Simulation summary

Q: What does transition-state theory on ωB97M-V//r2SCAN+rVV10 give for the reaction O-H* + Ru(tmm)(CO)3 → O-Ru(CO)3(tmm·H)* (Ru(tmm)(CO)3 = tricarbonyl(trimethylenemethane)ruthenium) at a full inhibitor layer of 3-hexyne (bound by hexyne + H* → C6H11*; 2.5 per nm²), less one molecule per cell, on non-crystalline HfO2 with 6.7 surface OH groups per square nanometer (lateral cell area 1.19 nm², under 10 Pa of gas) (remark: not checked against measurements; from a constrained structure, not a true saddle; one patch of a glass that a learned potential made; the product can fall back, so it assumes a further step that takes 1 s; the true top may be higher; with estimated vibrations)?
A: The lg(r_net / s⁻¹) per site, competing pathways excluded, T = 150 °C is -12.0, the lg(r_net / s⁻¹) per site, competing pathways excluded, T = 250 °C is -12.4 and the lg(r_net / s⁻¹) per site, competing pathways excluded, T = 350 °C is -12.7.

Q: What does transition-state theory on r2SCAN+rVV10 give for the reaction [C6H6N]* + MoOCl4 → Cl* + [C6H6N]MoOCl3 at a full inhibitor layer of aniline (bound by aniline + OH* → C6H6N* + H2O; 4.5 per nm²) on non-crystalline Al2O3 with 7.2 surface OH groups per square nanometer (lateral cell area 1.11 nm², under 10 Pa of gas) (remark: not checked against measurements; a higher saddle may lie on the way; from a constrained structure, not a true saddle; in the adsorbed product the ligand only bridges to the surface; one patch of a glass that a learned potential made; the adsorbed precursor is ionized, so this holds only at about one per cell; the constraint may raise the top; the slab has a lower form; with estimated vibrations)?
A: The lg(r_net / s⁻¹) per site, competing pathways excluded, T = 250 °C is -26.2, the lg(r_net / s⁻¹) per site, competing pathways excluded, T = 400 °C is -20.5 and the lg(r_net / s⁻¹) per site, competing pathways excluded, T = 550 °C is -16.8.

Task: estimate the transition-state theory on optB88-vdW//r2SCAN+rVV10 result for the reaction TaCl5 → TaCl4* + Cl* on bare Ru(0001) slab (lateral cell area 1.01 nm², under 10 Pa of gas) (remark: r2SCAN+rVV10 missed its lab check on sticking probabilities).
Answer: lg(r_net / s⁻¹) per site, competing pathways excluded, T = 150 °C 4.1, lg(r_net / s⁻¹) per site, competing pathways excluded, T = 250 °C 4.1, lg(r_net / s⁻¹) per site, competing pathways excluded, T = 350 °C 4.0 and lg(r_net / s⁻¹) per site, competing pathways excluded, T = 450 °C 3.9

Task: estimate the transition-state theory on r2SCAN+rVV10 result for the reaction N-H* + Ti(NMe2)4 → N-Ti(NMe2)3* + HNMe2 (Ti(NMe2)4 = tetrakis(dimethylamido)titanium) on amorphous Si3N4 with surface densities of 4.3 NH2 and 4.3 NH per nm² (lateral cell area 1.16 nm², under 10 Pa of gas) (remark: this method missed its lab check on sticking probabilities; its edge-sharing tetrahedra may be unusually reactive; one patch of a glass that a learned potential made; the slab has a lower form).
Answer: lg(r_net / s⁻¹) per site, competing pathways excluded, T = 150 °C 0.9, lg(r_net / s⁻¹) per site, competing pathways excluded, T = 250 °C 0.0, lg(r_net / s⁻¹) per site, competing pathways excluded, T = 350 °C -0.7 and lg(r_net / s⁻¹) per site, competing pathways excluded, T = 450 °C -1.1

Task: estimate the transition-state theory on HSE06-D3(BJ)//r2SCAN+rVV10 result for the reaction Mo(cht)(CO)3 → Mo(cht)(CO)2* + CO (Mo(cht)(CO)3 = tricarbonyl(cycloheptatriene)molybdenum) at a full inhibitor layer of acetic acid (bound by AcOH + OH* → C2H3O2* + H2O; 3.4 per nm²), less one molecule per cell, on amorphous SiO2 with 4.1 OH per nm² (1.45 nm² cell, gas at 10 Pa) (remark: not checked against measurements; from a constrained structure, not a true saddle; one patch of a glass that a learned potential made; the slab has a lower form; with estimated vibrations).
Answer: lg(r_net / s⁻¹) per site, competing pathways excluded, T = 150 °C -19.7, lg(r_net / s⁻¹) per site, competing pathways excluded, T = 250 °C -16.1 and lg(r_net / s⁻¹) per site, competing pathways excluded, T = 350 °C -13.7

Task: estimate the transition-state theory on optB88-vdW//r2SCAN+rVV10 result for the reaction Mo(NtBu)2(NMe2)2 → Mo(NtBu)(NMe2)2* + NtBu* (Mo(NtBu)2(NMe2)2 = bis(tert-butylimido)bis(dimethylamido)molybdenum) at a full inhibitor layer of acetic acid (bound by AcOH → C2H3O2* + ½ H2; 7.4 per nm²) on bare W(110) slab (lateral cell area 1.48 nm², under 10 Pa of gas) (remark: not checked against measurements; a surface atom is drawn up, over an unknown barrier; from a constrained structure, not a true saddle; the final products' energy is unknown; with estimated vibrations).
Answer: lg(r_net / s⁻¹) per site, competing pathways excluded, T = 150 °C -91.5, lg(r_net / s⁻¹) per site, competing pathways excluded, T = 250 °C -75.3 and lg(r_net / s⁻¹) per site, competing pathways excluded, T = 350 °C -64.2

Task: estimate the transition-state theory on rev-vdW-DF2//r2SCAN+rVV10 result for the reaction Ru(tmm)(CO)3 → C7H5O3Ru* + H* (by C-H scission; Ru(tmm)(CO)3 = tricarbonyl(trimethylenemethane)ruthenium) at a full inhibitor layer of acetic acid (bound by AcOH + OH* → C2H3O2* + H2O; 5.7 per nm²) on wz-CoO(0001) with 5.7 bridging OH nm⁻², as a model of the native oxide on cobalt (lateral cell area 1.40 nm², under 10 Pa of gas) (remark: not checked against measurements; from a constrained structure, not a true saddle; the final products' energy is unknown; this method nearly closes the oxide's gap; with estimated vibrations).
Answer: lg(r_net / s⁻¹) per site, competing pathways excluded, T = 150 °C -36.9, lg(r_net / s⁻¹) per site, competing pathways excluded, T = 250 °C -30.0 and lg(r_net / s⁻¹) per site, competing pathways excluded, T = 350 °C -25.2

Task: estimate the transition-state theory on HSE06-D3(BJ)//r2SCAN+rVV10 result for the reaction O-H* + PH2(tBu) → O-PH(tBu)* + H2 (PH2(tBu) = (tert-butyl)phosphine) on amorphous Si2N2O substrate exposing 1.7 NH2, 3.4 OH and 3.4 NH sites per square nanometer (lateral cell area 1.18 nm², under 10 Pa of gas) (remark: r2SCAN+rVV10 missed its lab check on sticking probabilities; its edge-sharing tetrahedra may be unusually reactive; one patch of a glass that a learned potential made; the slab has a lower form; with estimated vibrations).
Answer: lg(r_net / s⁻¹) per site, competing pathways excluded, T = 150 °C -24.1, lg(r_net / s⁻¹) per site, competing pathways excluded, T = 250 °C -19.6, lg(r_net / s⁻¹) per site, competing pathways excluded, T = 350 °C -16.5 and lg(r_net / s⁻¹) per site, competing pathways excluded, T = 450 °C -14.3

Task: estimate the transition-state theory on rev-vdW-DF2//r2SCAN+rVV10 result for the reaction Hf(NMe2)4 → Hf(NMe2)3* + NMe2* (Hf(NMe2)4 = tetrakis(dimethylamido)hafnium) at a full inhibitor layer of 2,2,6,6-tetramethyl-3,5-heptanedione (enol) (bound by Hthd → C11H19O2* + ½ H2; 1.3 per nm²) on bare Cu(111) slab (lateral cell area 1.48 nm², under 10 Pa of gas) (remark: not checked against measurements; no saddle was found; the inhibitors move aside, over an unknown barrier; the product can fall back, so it assumes a further step that takes 1 s; the products lie above the transition state; with estimated vibrations).
Answer: lg(r_net / s⁻¹) per site, competing pathways excluded, T = 150 °C -30.0, lg(r_net / s⁻¹) per site, competing pathways excluded, T = 250 °C -27.8 and lg(r_net / s⁻¹) per site, competing pathways excluded, T = 350 °C -26.3

Q: What does transition-state theory on r2SCAN+rVV10 give for the reaction O-H* + Ru(EtCp)2 → O-Ru(EtCp)* + EtCpH (Ru(EtCp)2 = bis(ethylcyclopentadienyl)ruthenium) at a full inhibitor layer of 3-hexyne (bound by hexyne + H* → C6H11*; 3.0 per nm²), less one molecule per cell, on monoclinic ZrO2(-111), hydroxylated (4.5 bridging OH per nm²) (lateral cell area 1.33 nm², under 10 Pa of gas) (remark: not checked against measurements; the reference layer relaxed to a lower form; with estimated vibrations)?
A: The lg(r_net / s⁻¹) per site, competing pathways excluded, T = 150 °C is -22.6, the lg(r_net / s⁻¹) per site, competing pathways excluded, T = 250 °C is -17.3 and the lg(r_net / s⁻¹) per site, competing pathways excluded, T = 350 °C is -13.8.

Task: estimate the transition-state theory on optB88-vdW//r2SCAN+rVV10 result for the reaction Mo(C6H6)2 → C12H11Mo* + H* (by C-H scission, on the surface's metal atoms) at a full inhibitor layer of acetylacetone (enol) (bound by Hacac → C5H7O2* + ½ H2; 3.4 per nm²) on bare (100) face of TiN (lateral cell area 1.78 nm², under 10 Pa of gas) (remark: not checked against measurements; a structure isn't fully relaxed; from a constrained structure, not a true saddle; its electronic state is in doubt; the final products' energy is unknown; with estimated vibrations).
Answer: lg(r_net / s⁻¹) per site, competing pathways excluded, T = 150 °C -54.1, lg(r_net / s⁻¹) per site, competing pathways excluded, T = 250 °C -43.8 and lg(r_net / s⁻¹) per site, competing pathways excluded, T = 350 °C -36.7

Q: What does transition-state theory on rev-vdW-DF2//r2SCAN+rVV10 give for the reaction SnCl4 → SnCl3* + Cl* on clean p(2×2)-reconstructed Si(100) surface with asymmetric dimers (lateral cell area 1.18 nm², under 10 Pa of gas) (remark: this method missed its lab check on sticking probabilities; a lower, reacted state exists; an upper limit; no saddle was found)?
A: The lg(r_net / s⁻¹) per site, competing pathways excluded, T = 150 °C is 4.2, the lg(r_net / s⁻¹) per site, competing pathways excluded, T = 250 °C is 4.2, the lg(r_net / s⁻¹) per site, competing pathways excluded, T = 350 °C is 4.1 and the lg(r_net / s⁻¹) per site, competing pathways excluded, T = 450 °C is 4.1.

Task: estimate the transition-state theory on r2SCAN+rVV10 result for the reaction pyridine → C5H5N(H)* (in which the surface's O-H bond parts, with what it took from the surface in brackets) on a-WO3 surface (4.1 OH nm⁻²) representing the native oxide of tungsten (lateral cell area 1.46 nm², under 10 Pa of gas) (remark: this method missed its lab check on sticking probabilities; no saddle was found; one patch of a glass that a learned potential made; the product can fall back, so it assumes a further step that takes 1 s).
Answer: lg(r_net / s⁻¹) per site, competing pathways excluded, T = 150 °C 2.4, lg(r_net / s⁻¹) per site, competing pathways excluded, T = 250 °C -0.5, lg(r_net / s⁻¹) per site, competing pathways excluded, T = 350 °C -2.4 and lg(r_net / s⁻¹) per site, competing pathways excluded, T = 450 °C -3.8

Task: estimate the transition-state theory on rev-vdW-DF2//r2SCAN+rVV10 result for the reaction MoCl5 → MoCl4* + Cl* at a full inhibitor layer of acetylacetone (enol) (bound by Hacac + OH* → C5H7O2* + H2O; 2.0 per nm²), less one molecule per cell, on amorphous TiO2 with 4.1 OH per nm² (1.46 nm² cell, gas at 10 Pa) (remark: not checked against measurements; from a constrained structure, not a true saddle; one patch of a glass that a learned potential made; the product can fall back, so it assumes a further step that takes 1 s; the true top may be higher; with estimated vibrations).
Answer: lg(r_net / s⁻¹) per site, competing pathways excluded, T = 250 °C -2.6, lg(r_net / s⁻¹) per site, competing pathways excluded, T = 400 °C -5.2 and lg(r_net / s⁻¹) per site, competing pathways excluded, T = 550 °C -6.8

Task: estimate the transition-state theory on optB88-vdW//r2SCAN+rVV10 result for the reaction SiMe3(NMe2) → SiMe3* + NMe2* (SiMe3(NMe2) = (dimethylamino)trimethylsilane) on bare tetragonal W2N(001), of the β-Mo2N type (lateral cell area 1.46 nm², under 10 Pa of gas) (remark: r2SCAN+rVV10 missed its lab check on sticking probabilities; a lower path may exist; a structure isn't fully relaxed; its electronic state is in doubt; the product can fall back, so it assumes a further step that takes 1 s; the slab has a lower form; with estimated vibrations).
Answer: lg(r_net / s⁻¹) per site, competing pathways excluded, T = 150 °C -1.4, lg(r_net / s⁻¹) per site, competing pathways excluded, T = 250 °C -3.3, lg(r_net / s⁻¹) per site, competing pathways excluded, T = 350 °C -5.5 and lg(r_net / s⁻¹) per site, competing pathways excluded, T = 450 °C -7.1

Task: estimate the transition-state theory on r2SCAN+rVV10 result for the reaction MoCp2H2 → C10H11Mo* + H* (by C-H scission; MoCp2H2 = bis(cyclopentadienyl)dihydridomolybdenum) at a full inhibitor layer of aniline (bound by aniline → C6H6N* + ½ H2; 2.6 per nm²) on bare Mo(110) slab (lateral cell area 1.54 nm², under 10 Pa of gas) (remark: not checked against measurements; an upper limit; from a constrained structure, not a true saddle; the final products' energy is unknown; the true top may be higher; with estimated vibrations).
Answer: lg(r_net / s⁻¹) per site, competing pathways excluded, T = 150 °C -18.8, lg(r_net / s⁻¹) per site, competing pathways excluded, T = 250 °C -15.5 and lg(r_net / s⁻¹) per site, competing pathways excluded, T = 350 °C -13.2

Q: What does transition-state theory on HSE06-D3(BJ)//r2SCAN+rVV10 give for the reaction C2H3O2* + H2 → AcOH + H* at a full inhibitor layer of acetic acid (bound by AcOH + OH* → C2H3O2* + H2O; 5.6 per nm²) on Cu2O(100) with a bridging OH density of 5.6 nm⁻², as a model of the native oxide on Cu (lateral cell area 1.43 nm², under 10 Pa of gas) (remark: r2SCAN+rVV10 missed its lab check on layers' densities and losses; a lower path may exist; the reference surface relaxed to a lower form)?
A: The lg(r_net / s⁻¹) per site, competing pathways excluded, T = 150 °C is -7.0, the lg(r_net / s⁻¹) per site, competing pathways excluded, T = 250 °C is -5.2, the lg(r_net / s⁻¹) per site, competing pathways excluded, T = 350 °C is -4.0 and the lg(r_net / s⁻¹) per site, competing pathways excluded, T = 450 °C is -3.1.

Q: What does transition-state theory on rev-vdW-DF2//r2SCAN+rVV10 give for the reaction Hf(NMe2)4 → Hf(NMe2)3* + NMe2* (Hf(NMe2)4 = tetrakis(dimethylamido)hafnium) at a full inhibitor layer of acetic acid (bound by AcOH + OH* → C2H3O2* + H2O; 4.1 per nm²), less one molecule per cell, on amorphous MoO3 with 4.1 OH per nm² (a model of molybdenum's native oxide) (1.46 nm² cell, gas at 10 Pa) (remark: not checked against measurements; a structure isn't fully relaxed; from a constrained structure, not a true saddle; its electronic state is in doubt; one patch of a glass that a learned potential made; other bonds change too; the product can fall back, so it assumes a further step that takes 1 s; the reference layer relaxed to a lower form; with estimated vibrations)?
A: The lg(r_net / s⁻¹) per site, competing pathways excluded, T = 150 °C is 3.1, the lg(r_net / s⁻¹) per site, competing pathways excluded, T = 250 °C is -0.6 and the lg(r_net / s⁻¹) per site, competing pathways excluded, T = 350 °C is -3.1.